SiH4 adsorbed on amorphous SiO2 with 4.1 F per nm², coverage 0.69 per nm², intact by rev-vdW-DF2//r2SCAN+rVV10 (remark: not checked against measurements; one small patch, and a learned potential made the glass; the surface is metastable, as it has a lower form) -> adsorption energy (negative if bound) -0.26 eV
SiCl₃N(CH₃)₂ adsorbed on Si-terminated t-WSi₂(112) by RPBE//rev-vdW-DF2 (remark: the same calculation in rev-vdW-DF2 missed its lab check) -> adsorption energy (negative if bound) 0.37 eV, formation energy (against CH4(g), NH3(g), SiH4(g), HCl(g) and H2(g)) 0.18 eV
GaMe3 adsorbed on hydroxylated monoclinic HfO2(001), with 7.6 bridging OH per nm², coverage 0.95 per nm², intact by ωB97M-V//r2SCAN+rVV10 (remark: not checked against measurements) -> adsorption energy (negative if bound) -1.20 eV
dicobalt hexacarbonyl tert-butylacetylene adsorbed on Si0.5Ge0.5(100)-(2×1), with one H on each dimer atom, coverage 0.41 per nm², intact by ωB97M-V//r2SCAN+rVV10 (remark: not checked against measurements; one random arrangement of the alloy) -> adsorption energy (negative if bound) -0.75 eV
Ir(MeCp)(chd) adsorbed on Ir(111) precovered with 5.6 NH per nm², 1.61 nm² cell, chd: 1,3-cyclohexadiene by RPBE//rev-vdW-DF2 (remark: the same calculation in rev-vdW-DF2 missed its lab check on clean surfaces; the layer has a lower arrangement that the search missed; the search may have missed a lower arrangement of the layer) -> adsorption energy (negative if bound) 0.34 eV
CH3CH2I adsorbed on Ru(0001) precovered with 5.9 CH3 per nm², 1.02 nm² cell by r2SCAN+rVV10//rev-vdW-DF2 (remark: the same calculation in rev-vdW-DF2 missed its lab check on clean surfaces) -> adsorption energy (negative if bound) -0.88 eV, change in adsorption energy from the clean surface (positive if weaker) 0.76 eV
atomic O adsorbed on hydroxylated α-Al2O3(1-102), with 4.1 terminal OH and 4.1 bridging OH per nm², coverage 0.82 per nm² by ωB97M-V//r2SCAN+rVV10 (remark: not checked against measurements; a bond of the surface opens) -> adsorption energy (negative if bound) -2.42 eV, adsorption energy (against half a free O2 molecule) 0.25 eV
Nb(NtBu)(NEt2)3 adsorbed on bare Cu(111), coverage 0.67 per nm², intact by vdW-DF2 (remark: the same calculation in r2SCAN+rVV10 missed its lab check) -> adsorption energy (negative if bound) -0.95 eV
Sn(NMe2)4 adsorbed on Si(100)-(2×1), with one H on each dimer atom, coverage 0.85 per nm², intact by r2SCAN+rVV10 (remark: not checked against measurements; at best metastable, as a reacted form is lower in r2SCAN+rVV10) -> adsorption energy (negative if bound) -0.64 eV
HF on β-Si₃N₄(0001) with 6.0 Cl and 6.0 NH per nm², coverage 0.67 per nm², intact by RPA+rSE@PBEsol//r2SCAN+rVV10 (remark: not checked against measurements; at best metastable, as a reacted form is lower in r2SCAN+rVV10) -> adsorption energy (negative if bound) -0.17 eV
H2S adsorbed on GaN(0001), with three F for every four top Ga atoms, coverage 0.95 per nm², intact by RPBE-D3//r2SCAN+rVV10 (remark: not checked against measurements; the slab has an unscreened polarization field; a bond of the surface opens) -> adsorption energy (negative if bound) -1.46 eV
MoO₂Cl₂ on clean CoSi₂(111) with a Si-Co-Si trilayer termination, coverage 0.91 per nm², intact by rev-vdW-DF2 (remark: not checked against measurements; partly dissociated, with a bond stretched by over 18%) -> adsorption energy (negative if bound) -2.82 eV
Ta(NMe2)5 adsorbed on a free monolayer of MoS2, with one top S in 16 missing, coverage 0.72 per nm², intact by r2SCAN+rVV10 (remark: not checked against measurements; the gap nearly closes, so it's sensitive to the cell and method) -> adsorption energy (negative if bound) -0.89 eV
AlMe3 adsorbed on 4H-SiC(000-1), with one H on each top C atom, coverage 1.02 per nm², intact by r2SCAN+rVV10 (remark: not checked against measurements; counts from the monomer, though the vapour can be largely dimers) -> adsorption energy (negative if bound) -0.45 eV
Ru(acac)3/Mo(110) (bare surface), coverage 0.65 per nm², intact by r2SCAN+rVV10 (remark: this method missed its lab check; partly dissociated, with a bond stretched by over 18%; at best metastable, as a reacted form is lower in r2SCAN+rVV10) -> adsorption energy (negative if bound) -6.61 eV
ZnEt2 adsorbed on Ge(100)-(2×1), with one Cl on each dimer atom, coverage 0.78 per nm², intact by rev-vdW-DF2//r2SCAN+rVV10 (remark: not checked against measurements; at best metastable, as a reacted form is lower in r2SCAN+rVV10) -> adsorption energy (negative if bound) -0.33 eV